Simulation summary

Σ3 (111)[1-10] symmetric tilt grain boundary in L12 Al3Sc / DFT (r2SCAN) (remark: not checked against measurements) / grain boundary energy 0.066 J/m² / excess volume per area -0.05 Å
the gas-phase reaction Ge(nPr)4 → GeH(nPr)3 + propene / ωB97M(2)//PBE0-D3(BJ) (remark: not checked against measurements) / reaction enthalpy at 298 K 109.4 kJ/mol
reaction Ru(Me-amd)2(CO)2* + H* → Ru(Me-amd)(CO)2* + HMe-amd* on Ru(0001) precovered with 5.0 H per nm², 1.59 nm² cell, HMe-amd: N,N'-dimethylacetamidine, Me-amd: N,N'-dimethylacetamidinate / harmonic transition-state theory on RPBE//rev-vdW-DF2 (remark: the saddle has no imaginary mode on a rigid slab; the search may have missed a lower arrangement of the layer; the barrier may be too low, as DFT didn't follow the whole path; DFT didn't follow the whole path; may be too fast, as any rise to the separated fragments isn't counted) / log10 of the forward rate constant in s⁻¹ (200 °C, per site at unit coverages) 7.8 / log10 of the forward rate constant in s⁻¹ (300 °C, per site at unit coverages) 8.8 / log10 of the forward rate constant in s⁻¹ (400 °C, per site at unit coverages) 9.5
wurtzite AlN with 16.7% Be and 16.7% Ge on the cation sublattice, fully relaxed Al32Be8Ge8N48 supercell, one special quasi-random structure / DFT (LDA) (remark: the same calculation in r2SCAN+rVV10 missed its lab check) / optical permittivity perpendicular to c 4.77 / optical permittivity along c 4.99
ring opening of Si(OH)2O(SiH2O) (a cluster model for strained SiO2) by H3PO4 in water at the Si–O bond of Si(OH)2-O, explicit solvation by 3 further H2O, 1 mol dm⁻³ etchant, by an associative mechanism / ωB97M-V/SMD//B3LYP-D4 (remark: this method missed its lab check; in ωB97M-V/SMD it lies below a neighboring minimum, so is no barrier from that side; a structure keeps a stray imaginary mode) / Gibbs energy of the second transition state relative to the separated reactants (H transfer, 25 °C) 9.0 kJ/mol
wurtzite AlN (P63mc), vacancy of N next to interstitial H, charge 0, Cs symmetry, local vibrational mode: the highest of 3, an asymmetric Al-H-Al stretch / DFT (r2SCAN) (remark: rough, as the stretch pulls hard on its neighbours) / isotope shift of the harmonic wavenumber (D in place of the defect's H) -634.2 cm-1 / harmonic H/D wavenumber ratio (D in place of the defect's H) 1.403
the aqueous cleavage of the Si-N bond of Si(CH3)(NH2)2-NHSiH3 (a cluster model of SiCN) by HF2⁻, 3 further explicit waters, etchant at 1 mol/L, associative path / PBE0-D3(BJ)/SMD//B3LYP-D4 (remark: this method missed its lab check) / Gibbs energy of the reactant complex relative to the separated reactants (25 °C) 16.4 kJ/mol / Gibbs energy of the first transition state relative to the separated reactants (Si-F forms, 25 °C) 40.7 kJ/mol / Gibbs energy of the first intermediate relative to the separated reactants (adduct, 25 °C) -18.6 kJ/mol / Gibbs energy of the second intermediate relative to the separated reactants (adduct, 25 °C) 52.2 kJ/mol / Gibbs energy of the third intermediate relative to the separated reactants (adduct, 25 °C) 15.7 kJ/mol / Gibbs energy of the fourth transition state relative to the separated reactants (Si-N breaks, 25 °C) 25.6 kJ/mol
NbSi2 (P6222), Si on Nb's site paired with one Nb vacancy / DFT (r2SCAN) (remark: not checked against measurements) / binding energy (positive if they attract) (Nb vacancy and Si on Nb's site) 0.36 eV
otherwise H-covered Ge(110), band of the Ge-H stretch of GeH bonded to three Ge (2 modes per cell) at the reacting site after the step PH3(g) → PH2* + H* (at two bonded surface atoms (bare Ge and bare Ge)), 1.4 nm² cell / DFT (PBEsol) (remark: the product may have lower forms) / harmonic wavenumber (intensity-weighted mean) 1986 cm-1
OH-terminated amorphous InGaZnO4 (6.9 OH nm⁻²), F atom (in F6Mo; bonded to Mo; one of 3 alike) of reacted MoF6 (turned into F6MoO (with O from the slab, on In and Zn)), θ = 0.86 nm⁻² / r²SCAN ΔSCF on r²SCAN+rVV10 geometries (remark: its lab check passed, but had no case like this; one small patch, and a learned potential made the glass; the surface is metastable, as it has a lower form; other products may be lower; less sure, as electrons probably drifted into a level that the hole pulls down) / core-level F 1s binding energy (from the vacuum level of the adsorbate-free surface, calibrated to one measured line) 689.88 eV
amorphous multicomponent oxide with In, Ga and Zn cations in a mole ratio of 2:1:2, O atom (neighbours Ga at 1.80 Å (which has 4 O), Zn at 1.91 Å (4 O), Zn at 1.94 Å (4 O); 3.54 Å from the defect) at an O vacancy (charge +2; the missing O was bonded to 1 In and 3 Zn; nearest metals Zn at 1.8 Å, Zn at 2.7 Å, In at 3.1 Å, Zn at 3.5 Å and Ga at 3.6 Å) / LAK ΔSCF on r²SCAN geometries (remark: not checked against measurements; a learned potential made the glass; includes a lasting rearrangement of the glass; without the cell's charged background, about 0.2 eV higher per unit of positive charge) / core-level O 1s binding-energy shift (relative to its element's mean in the defect-free film) -0.09 eV
perovskite SrHfO3 with 1 Al for Hf and 1 Nb for Hf in 8 formula units, lowest arrangement found, stress-free, space group P-1, pseudocubic axes a ≤ b ≤ c, single domain at 0 K and fixed strain / DFT (LDA) (remark: not checked against measurements) / permittivity between fields of ±1 MV/cm (along c) 39.2 / polarization induced by 1 MV/cm (along c) 3.38 μC/cm² / energy density stored at 1 MV/cm (along c) 1.68 J/cm³
free pair of neutral lithium and calcium atoms, lowest state found, E(AB) − E(A) − E(B) / scalar-relativistic CCSD(T) (remark: not checked against measurements) / interaction energy (0.07 Å apart) 7773.5 eV / interaction energy (0.1 Å apart) 4625.3 eV / interaction energy (0.125 Å apart) 3269.4 eV / interaction energy (0.15 Å apart) 2435.4 eV / interaction energy (0.2 Å apart) 1495.5 eV / interaction energy (0.25 Å apart) 986.5 eV
interstitial H in amorphous In-Zn oxide (In:Zn = 5:1), 174-atom sample no. 4, Fermi level at the conduction band minimum, against ½H2 / HSE06 (relaxed in HSE06) (remark: a learned potential made the glass; the activation energy is too high, to judge by measurements) / lowest formation energy plus long-range migration barrier (charge +1) -0.18 eV
rutile TiO2 with 2 Ga_Ti and 1 V_O per 8-f.u. cell, coherent epitaxial (101) film on SnO2, most stable of the arrangements tested, P1 structure, in the ideal rutile frame / DFT (PBEsol) (remark: not checked against measurements; for one orientation of the dopants; undoped rutile TiO2 comes out much too soft; includes local shifts around the defects) / mean polar displacement of Ti along a 0.159 Å / mean polar displacement of Ti along b 0.085 Å / mean polar displacement of Ti along c 0.095 Å
neodymium-doped HfO2, monoclinic P21/c polymorph, 6.25% cation-site substitution, 1.56% of O sites vacant as compensation, epitaxially strained to the (001) plane of the polar phase at -2% biaxial strain, in its own lowest-energy orientation, single Hf30Nd2O63 SQS / r²SCAN+rVV10 / mean Born effective charge of Nd 4.17 e / mean Born effective charge of Hf 5.12 e / mean Born effective charge of O -2.57 e
shorted metal-ferroelectric-metal structure of Pca2_1 Hf0.5Zr0.5O2(111) with Ru(0001) as top and bottom electrodes, 6 cation planes thick, ordered alloy, hcp Ru strained to fit the film, abrupt single-domain model, polarization counted from cubic fluorite, with La in place of all the outermost cations and 1/2 O removed for each outermost cation at its top interface, polarized away from the top interface / LDA on r²SCAN+rVV10 geometries (remark: not checked against measurements) / out-of-plane electric field in the film (negative if it opposes the polarization) -3.2 MV/cm
GaAs (P63mc), inversion domain boundary of the type IDB* on (10-10), repeated every 31 Å / HSE06 on r²SCAN geometries (remark: not checked against measurements; a shift away from the gap comes only from the repetition) / computed band gap narrowing -0.036 eV / valence band edge relative to the perfect crystal's -0.011 eV / conduction band edge relative to the perfect crystal's 0.024 eV
wurtzite GaN (P63mc), Sc on Ga's site, in its lowest form at each charge / hybrid DFT (HSE06) (remark: not checked against measurements) / change in formation energy at a hydrostatic volume change of -1.5% (charge 0) 106 meV / change in formation energy at a hydrostatic volume change of +1.5% (charge 0) -103 meV / change in formation energy at -2% biaxial strain in the (001) plane (charge 0) 256 meV / change in formation energy at +2% biaxial strain in the (001) plane (charge 0) -275 meV / change in formation energy at -1% strain under uniaxial stress along [100] (charge 0) 44 meV / change in formation energy at +1% strain under uniaxial stress along [100] (charge 0) -48 meV
a shorted capacitor of tetragonal (P4mm) PbZr0.5Ti0.5O3 (001) between NbO2-ended SrNbO3(001) electrodes, 17 cation planes thick, ending in PbO, ordered alloy, cubic perovskite SrNbO3 strained to fit the film, abrupt single-domain model, at the interface that the polarization points toward / r²SCAN+rVV10 (remark: not checked against measurements) / distance from the film's outermost cations to the electrode's first plane 2.10 Å / buckling of the electrode's first plane 0.06 Å / Bader charge of the nearer half of the electrode 0.08 e/nm² / mean Bader charge of the film's outermost O -1.32 e / greatest height of the film's O beyond its outermost cations 0.04 Å
aqueous cleavage of the Si-O bond of Si(OH)3-OSO2OH (a cluster model of SiO2 in sulfuric acid) by acid hydrolysis with H3O⁺, explicit solvation by 3 further H2O, 1 mol dm⁻³ etchant, by an associative mechanism / ωB97M-V/SMD//B3LYP-D4 (remark: this method missed its lab check; probably too high, as the hydronium must stay beside the bond) / gas-phase electronic part of the Gibbs energy barrier at 25 °C -19.7 kJ/mol / continuum solvation part of the Gibbs energy barrier at 25 °C -21.2 kJ/mol / zero-point part of the Gibbs energy barrier at 25 °C 13.4 kJ/mol / thermal enthalpy part of the Gibbs energy barrier at 25 °C -6.9 kJ/mol / entropic (-TΔS) part of the Gibbs energy barrier at 25 °C 67.3 kJ/mol
adsorbate-free Mo(110) surface, ordered monolayer of the carboxylic acid C13H26O2 (R-COOH → RCOO* + ½ H2, R = dodecyl), surface density 4.77 molecules per nm², 1 in each cell / optB88-vdW on rev-vdW-DF2 geometries (remark: not checked against measurements; a carboxylate has bent over, and binds through its carbon too) / reaction energy per molecule (from the uncoated surface and the gas, negative if favourable) -3.68 eV
amorphous multicomponent oxide with In, Ga and Zn cations in a mole ratio of 1:3:6, O atom (bonded to 1 In and 3 Zn; 3.81 Å from the defect) at an O vacancy holding two H (charge +2; as one H on metal and a hydroxyl; the missing O was bonded to 1 In, 1 Ga and 2 Zn; nearest metals Ga at 1.9 Å, Zn at 2.0 Å, Zn at 2.2 Å, In at 3.1 Å and Ga at 3.5 Å) / DFT (r2SCAN) (remark: not checked against measurements; a learned potential made the glass; without the cell's charged background, about 0.2 eV higher per unit of positive charge; with the core hole its sign may differ) / initial-state O 1s binding-energy shift (relative to its element's mean in the defect-free film) -0.25 eV / initial-state O 1s binding-energy shift (relative to the same atom without the defect) 0.05 eV
excess carbon atom in a-TaN, in one cell, at the most stable site, with nearby atoms Ta 2.07, Ta 2.08, Ta 2.10, Ta 2.16, Ta 2.22 Å away / DFT (r2SCAN) (remark: a learned potential made the glass) / Bader charge of C -1.69 e / rough partial volume of C 5.6 Å³ / largest displacement of a host atom (one of N) 0.25 Å